Calculated properties

crystal  symmetry  method  result
LaYIn2  Pmmm  r²SCAN  nearest-neighbour In–In distance 3.26 Å; NN Y–In separation 3.27 Å; NN La–In separation 3.48 Å
HgAu2Se2  C2/m, no. 12  r²SCAN+rVV10  NN Au–Se separation 2.42 Å; NN Hg–Se separation 2.51 Å